Computed values

A neutral K vacancy in KNi2Se2 (space group I4/mmm) (25-atom cell) was studied in DFT (PBEsol), where its mean outward shift of the defect site's first shell of neighbours equals -0.015 Å and its largest shift of a host atom equals 0.096 Å.

Within DFT (PBEsol), a neutral Sb-on-Ga antisite in GaAl2As2Sb (space group P3m1) (24-atom cell) is found to have a mean outward shift of the defect site's first shell of neighbours of 0.228 Å and a largest shift of a host atom of 0.244 Å.

A neutral Mo vacancy in MoAl5 (space group P-1) (36-atom cell) was studied in DFT (r2SCAN), where its mean outward shift of the defect site's first shell of neighbours equals -0.007 Å and its largest shift of a host atom equals 0.066 Å.

Within rev-vdW-DF2, a neutral Sb-on-Ge antisite (site 1 of 2) in ScGe2SbTe5 (space group P3m1) (36-atom cell) is found to have a mean outward shift of the defect site's first shell of neighbours of 0.079 Å and a largest shift of a host atom of 0.127 Å.

Within DFT (r2SCAN), a neutral P vacancy (site 3 of 3) in In4Ga2P3As3 (space group Cm) (36-atom cell) is found to have a mean outward shift of the defect site's first shell of neighbours of -0.109 Å and a largest shift of a host atom of 0.802 Å.

Neutral V_P in rhombohedral Al2NP (space group R3m, No. 160) (28-atom supercell, +0.75% in-plane biaxial strain, (0001)-oriented in the ordered crystal's frame) was studied in DFT (PBE), where its mean outward shift of the defect site's first shell of neighbours equals -0.222 Å and its largest shift of a host atom equals 0.351 Å.

Within DFT (PBEsol), a neutral As vacancy (next to 3 Al and 1 Ga) in GaAl2As3 (space group Imm2) (30-atom cell) is found to have a mean outward shift of the defect site's first shell of neighbours of -0.302 Å and a largest shift of a host atom of 0.448 Å.

Within DFT (PBE), neutral Ga_P in tetragonal ordered Al0.5Ga0.5P (space group P-4m2, No. 115) (32-site supercell) is found to have a mean outward shift of the defect site's first shell of neighbours of 0.106 Å and a largest shift of a host atom of 0.135 Å.

Within DFT (PBEsol), neutral V_Ti (8-fold site) in monoclinic titanium nickel silicide Ti3NiSi4 (space group Pm, No. 6) (32-site supercell) is found to have a mean outward shift of the defect site's first shell of neighbours of -0.189 Å and a largest shift of a host atom of 0.798 Å.

Neutral V_Sn in cassiterite (tin dioxide) (24-site supercell) was studied in DFT (PBEsol), where its mean outward shift of the defect site's first shell of neighbours equals 0.086 Å and its largest shift of a host atom equals 0.099 Å.

Within DFT (PBE), neutral V_As (site 2 of 6) in monoclinic ordered Ga0.875Al0.125As (space group Cm, No. 8) (32-site supercell) is found to have a mean outward shift of the defect site's first shell of neighbours of -0.119 Å and a largest shift of a host atom of 0.413 Å.

Neutral V_Se (site 2 of 5) in trigonal Cd6Se5Te (space group P3m1, No. 156) (36-site supercell) was studied in DFT (PBEsol), where its mean outward shift of the defect site's first shell of neighbours equals -0.459 Å and its largest shift of a host atom equals 1.002 Å.

Neutral V_P (site 3 of 4) in triclinic In3Al2P4Sb (space group P1, No. 1) (30-site supercell) was studied in DFT (PBEsol), where its mean outward shift of the defect site's first shell of neighbours equals -0.303 Å and its largest shift of a host atom equals 1.398 Å.

Within DFT (PBEsol), neutral V_Au in cubic MnFeAuAl intermetallic (space group F-43m, No. 216) (32-site supercell) is found to have a mean outward shift of the defect site's first shell of neighbours of -0.257 Å and a largest shift of a host atom of 0.419 Å.

Neutral V_Rh (site 1 of 3) in monoclinic RuRhAl2 intermetallic (space group Pm, No. 6) (24-site supercell) was studied in DFT (PBE), where its mean outward shift of the defect site's first shell of neighbours equals -0.035 Å and its largest shift of a host atom equals 0.048 Å.

Neutral Si_Ge (site 3 of 4) in trigonal Ge4SiC (space group P3m1, No. 156) (24-site supercell) was studied in DFT (PBE), where its mean outward shift of the defect site's first shell of neighbours equals -0.040 Å and its largest shift of a host atom equals 0.048 Å.

Within DFT (PBEsol), neutral V_S (site 2 of 2) in 4H-zinc sulfide (32-site supercell) is found to have a mean outward shift of the defect site's first shell of neighbours of -0.207 Å and a largest shift of a host atom of 0.551 Å.

Neutral V_Sb (5-fold site) in tetragonal lanthanum palladium antimonide LaPd2Sb2 (space group P4/nmm, No. 129) (30-site supercell) was studied in DFT (PBEsol), where its mean outward shift of the defect site's first shell of neighbours equals -0.633 Å and its largest shift of a host atom equals 1.519 Å.

A neutral Mn-on-Fe antisite in MnFeNi (space group P3m1) (27-atom cell) was studied in DFT (PBEsol), where its mean outward shift of the defect site's first shell of neighbours equals 0.002 Å and its largest shift of a host atom equals 0.012 Å.

Within DFT (PBEsol), a neutral N vacancy (next to 1 Mo and 3 W) in TaWMo2N4 (space group P3m1) (32-atom cell) is found to have a mean outward shift of the defect site's first shell of neighbours of -0.068 Å and a largest shift of a host atom of 0.118 Å.

Within DFT (PBEsol), neutral V_Ge (site 1 of 6) in trigonal ordered Si0.5Ge0.5 (space group P3m1, No. 156) (36-site supercell) is found to have a mean outward shift of the defect site's first shell of neighbours of -0.411 Å and a largest shift of a host atom of 0.515 Å.

Within DFT (r2SCAN), a neutral Y vacancy in Be2YN2Br (space group P-6m2) (24-atom cell) is found to have a mean outward shift of the defect site's first shell of neighbours of 0.055 Å and a largest shift of a host atom of 0.323 Å.

Neutral V_O (site 1 of 3) in orthorhombic chromium trioxide (space group Ama2, No. 40) (32-site supercell) was studied in r²SCAN+rVV10, where its mean outward shift of the defect site's first shell of neighbours equals 1.241 Å and its largest shift of a host atom equals 1.264 Å.

Within DFT (r2SCAN), neutral V_Si (site 3 of 5) in monoclinic PbSi5C6 (space group Pm, No. 6) (24-site supercell) (remark: doubtful: the cell, or its vacuum, may be too small for this result) is found to have a mean outward shift of the defect site's first shell of neighbours of 0.210 Å and a largest shift of a host atom of 0.834 Å.